First-principles data

According to r2SCAN+rVV10, the Hf4N2Zn (001) surface (Cmcm) has a specific surface energy of 2.56 J m-2.
At the r²SCAN level, the IrSnTe (11-1) surface (P2_1/c) shows a specific surface energy of 1.10 J m-2.
At the r2SCAN+rVV10 level, the Sn2Zr (001) surface (Fddd) shows a specific surface energy of 1.52 J m-2.
At the r2SCAN+rVV10 level, the (10-12) surface of SrGa12O19 (P63/mmc) shows a specific surface energy of 1.73 J m-2.
According to r²SCAN, the Ag3Ba3Zn (010) surface (Cmcm) has a specific surface energy of 0.45 J m-2.
At the r²SCAN level, the Al3Nb12Ta (103) surface (Pmmm) shows a specific surface energy of 2.43 J m-2.
According to r²SCAN, the Co4MnTi3 (11-20) surface (R-3m) has a specific surface energy of 2.47 J m-2.
According to r²SCAN, the (110) surface of Ca3Ga2Sn2SiO12 (I41/acd) (remark: may be polar) has a specific surface energy of 1.71 J m-2.
At the r²SCAN level, the pyrochlore cadmium pyrotantalate (211) surface shows a specific surface energy of 1.58 J m-2.
According to GGA-PBEsol, the ε-iron monosilicide (110) surface (P2_13) (spin-paired calculation) has a specific surface energy of 2.81 J m-2.
According to r²SCAN, the elpasolite cesium sodium indium chloride (110) surface has a specific surface energy of 0.24 J m-2.
According to r2SCAN+rVV10, the zincblende magnesium telluride (100) surface has a specific surface energy of 0.64 J m-2.
At the r²SCAN level, the pyrochlore lutetium dititanate (111) surface (remark: may be polar) shows a specific surface energy of 1.54 J m-2.
At the r2SCAN+rVV10 level, the GeHgSe (11-1) surface (P2_1/m) (remark: perhaps lowered by a distortion) shows a specific surface energy of 0.38 J m-2.
At the LDA level, the Bi2SnSr2 (010) surface (Cmc2_1) shows a specific surface energy of 0.49 J m-2.
According to r²SCAN, the (110) surface of CrAu4 (I4/m) has a specific surface energy of 1.23 J m-2.
According to r²SCAN, the Al5S21Y9 (01-12) surface (R3) has a specific surface energy of 0.73 J m-2.
At the r²SCAN level, the CrSi2-type tantalum digermanide (11-20) surface shows a specific surface energy of 1.54 J m-2.
At the r²SCAN level, the indium(II) sulfide (310) surface (I4/mmm) shows a specific surface energy of 0.37 J m-2.
At the r²SCAN level, the As3Fe2Ti4 (140) surface (Amm2) shows a specific surface energy of 1.61 J m-2.
According to r2SCAN+D4, the (010) surface of YTe5 (Cmcm) has a specific surface energy of 0.11 J m-2.
At the r²SCAN level, the (201) surface of AgCdAlTe3 (C222) shows a specific surface energy of 0.33 J m-2.
According to r²SCAN, the (221) surface of NaMg4Sn2 (P42/mnm) has a specific surface energy of 0.65 J m-2.
According to r²SCAN, the skutterudite Ir2Sn3Te3 (10-11) surface (R-3) (alternative termination) (remark: may be polar) has a specific surface energy of 0.84 J m-2.